Cl_O in amorphous In-Zn oxide (In:Zn = 1:3), O site, d(O–Zn) = 1.92, 2.15 Å and d(O–In) = 2.17, 2.43 Å in the pristine structure by HSE06 hybrid DFT (remark: a learned potential made the glass; not checked against measurements; one site in one model; includes a lasting rearrangement of the glass) -> Fermi level, counted upwards from the conduction band minimum, at which the ion takes two electrons and parts into a neutral O vacancy and a distant ion (charge +1) 0.86 eV
F on O's site in amorphous In-Zn oxide (In:Zn = 1:1), at an O site originally bonded to Zn at 1.95 Å, In at 2.07 Å, Zn at 2.08 Å, In at 2.14 Å by HSE06 hybrid DFT (remark: a learned potential made the glass; not checked against measurements; one site in one model) -> Fermi level, counted upwards from the conduction band minimum, at which the ion takes two electrons and parts into a neutral O vacancy and a distant ion (charge +1) 0.61 eV
F on O's site in amorphous In-Ga-Zn oxide (In:Ga:Zn = 3:2:1), at an O site originally bonded to In at 2.08 Å, In at 2.13 Å, In at 2.27 Å by HSE06 (relaxed in HSE06) (remark: a learned potential made the glass; not checked against measurements; one site in one model) -> Fermi level, counted upwards from the conduction band minimum, at which the ion takes two electrons and parts into a neutral O vacancy and a distant ion (charge +1) 0.60 eV
Cl_O in amorphous In-Ga oxide (In:Ga = 3:1), at an O site with original bond lengths of 1.84 and 1.88 Å (Ga–O) and 2.18 Å (In–O) by HSE06 (relaxed in HSE06) (remark: a learned potential made the glass; not checked against measurements; one site in one model) -> Fermi level, counted upwards from the conduction band minimum, at which the ion takes two electrons and parts into a neutral O vacancy and a distant ion (charge +1) 0.65 eV
Cl occupying the oxygen site in a-InGaZnO4, on O site, pre-defect bond distances to Ga/In/In = 1.82/2.10/2.11 Å by HSE06 hybrid DFT (remark: a learned potential made the glass; not checked against measurements; one site in one model) -> Fermi level, counted upwards from the conduction band minimum, at which the ion takes two electrons and parts into a neutral O vacancy and a distant ion (charge +1) 0.76 eV
F_O in amorphous In-Ga-Zn-O (In:Ga:Zn = 1:2:1), averaged over sites by DD-PBE0 (remark: a learned potential made the glass; not checked against measurements; the sites that gave a value needn't be typical) -> Fermi level, counted upwards from the conduction band minimum, at which the ion takes two electrons and parts into a neutral O vacancy and a distant ion (charge +1) 0.08 eV
Cl on O's site in amorphous Ga-Zn oxide (Ga:Zn = 1:1), at an O site originally bonded to Ga at 1.84 Å, Ga at 1.86 Å, Zn at 1.94 Å by DD-PBE0 (remark: a learned potential made the glass; not checked against measurements; one site in one model; includes a lasting rearrangement of the glass) -> Fermi level, counted upwards from the conduction band minimum, at which the ion takes two electrons and parts into a neutral O vacancy and a distant ion (charge +1) -0.42 eV